Calculated properties

orthorhombic GaAlS3 (space group Pnma) | hybrid DFT (HSE06) | theoretical largest Eg near the Fermi energy 3.813 eV | theoretical occupied-unoccupied gap 3.813 eV
orthorhombic ZrSc2Pt3Zn3 (space group Amm2) | DFT (PBEsol) | bulk modulus K 132 GPa
trigonal Al4P3As (space group P3m1) | hybrid DFT (HSE06) | V/N 21.0 Å^3/atom
trigonal TiRu3Al2 (space group P-3m1) | MS0 | density of electronic states g(E) within roughly 0.2 eV on either side of the Fermi level 0.566 states/eV per atom
trigonal PbRu2O6 (space group P-31m), neutral Pb_{Ru}, supercell of 27 atoms | r2SCAN+rVV10 (remark: doubtful: the moment doesn't fit the electron count, so bands are partly filled on this k-mesh) | total magnetic moment per cell 2.148 μB | maximum local spin moment 1.442 μB
orthorhombic Sr2Mg5Ag5 (space group Pmmm) | DFT (r2SCAN) | V/N 23.4 Å^3/atom
(10-10) trigonal AlSiO3 surface (space group P-31m), 8.2 Å thick | HISS | theoretical lowest direct bandgap 5.874 eV
D019 MoCo3 | HSE12s | density of electronic states g(E) within roughly 0.4 eV on either side of the Fermi level 0.489 states/eV per atom | spin polarization ratio near the Fermi energy -7.23 % | maximum local spin moment 2.103 μB
orthorhombic SnGe7Se7Te (space group Pmm2), neutral Sn_{Ge} (site 4 of 5), supercell of 32 atoms | DFT (r2SCAN) | mean outward displacement of first-shell atoms from the defect site 0.072 Å | maximum host-atom displacement 0.096 Å
(110) cubic ErAu2In surface (space group Fm-3m), 4.9 Å thick | SevenNet-0 (machine-learned potential) | E_surf 0.71 J/m^2
KVS2O8 (space group C2/m), neutral Cu interstitial, 36-atom cell | DFT (PBEsol) | density of electronic states g(E) within roughly 0.4 eV on either side of the Fermi level 0.256 states/eV per atom | spin polarization ratio near the Fermi energy 99.98 % | total magnetic moment per cell 7 μB | maximum local spin moment 1.891 μB
(110) tetragonal MoMn2Ga surface (space group P4/mmm), 4.2 Å thick | WC (remark: doubtful) | density of electronic states g(E) within roughly 0.2 eV on either side of the Fermi level 0.935 states/eV per atom | spin polarization ratio near the Fermi energy 9.58 % | maximum local spin moment 3.200 μB
LiCaCl3 (space group R3c) | PBE0-1/3 | theoretical largest Eg near the Fermi energy 8.606 eV | theoretical occupied-unoccupied gap 8.606 eV
hexagonal Ti5Si3, Sb_{Si}, site fraction 1/18 | DFT (PBEsol) | substitution energy 0.93 eV
tetragonal Ni7GaAs2 (space group I4/mmm), P_{As}, site fraction 1/10 | hybrid DFT (HSE06) | density of electronic states g(E) within roughly 0.4 eV on either side of the Fermi level 0.279 states/eV per atom
(10-10) trigonal Zr2NbCN2 surface (space group P-3m1), 11.1 Å thick | SOGGA | theoretical Eg 0.00 eV